Simulation summary

r²SCAN gives AlB2-type ytterbium disilicide an average partial charge on ytterbium by Bader partitioning of 1.35 e and an average partial charge on silicon by Bader partitioning of -0.68 e.
r²SCAN predicts that Cu2HfTeSeS (space group C2/m, #12) has an average partial charge on copper by Bader partitioning of 0.29 e, an average partial charge on hafnium by Bader partitioning of 1.97 e, an average partial charge on tellurium by Bader partitioning of -0.75 e, an average partial charge on selenium by Bader partitioning of -0.75 e and an average partial charge on sulfur by Bader partitioning of -1.06 e.
r²SCAN gives KZn4Sb3O12 (space group R3, #146) an average partial charge on potassium by Bader partitioning of 0.87 e, an average partial charge on zinc by Bader partitioning of 1.36 e, an average partial charge on antimony by Bader partitioning of 3.04 e and an average partial charge on oxygen by Bader partitioning of -1.29 e.
r²SCAN gives Sc2AuZn3 (space group Fmmm, #69) an average partial charge on scandium by Bader partitioning of 1.58 e, an average partial charge on gold by Bader partitioning of -1.60 e and an average partial charge on zinc by Bader partitioning of -0.52 e.
r²SCAN predicts that TmMn12 (space group I-4m2, #119) has an average partial charge on thulium by Bader partitioning of 1.56 e and an average partial charge on manganese by Bader partitioning of -0.13 e.
r²SCAN gives iron thiogallate (space group I-42m, #121) an average partial charge on iron by Bader partitioning of 1.08 e, an average partial charge on gallium by Bader partitioning of 1.31 e and an average partial charge on sulfur by Bader partitioning of -0.92 e.
r²SCAN gives Li2RhPtCd2In2 (space group P-4m2, #115) an average partial charge on lithium by Bader partitioning of 0.86 e, an average partial charge on rhodium by Bader partitioning of -1.01 e, an average partial charge on platinum by Bader partitioning of -1.32 e, an average partial charge on cadmium by Bader partitioning of 0.08 e and an average partial charge on indium by Bader partitioning of 0.23 e.
r²SCAN gives Sr2Rh3AuSn4 (space group P-4m2, #115) an average partial charge on strontium by Bader partitioning of 1.43 e, an average partial charge on rhodium by Bader partitioning of -0.99 e, an average partial charge on gold by Bader partitioning of -0.93 e and an average partial charge on tin by Bader partitioning of 0.26 e.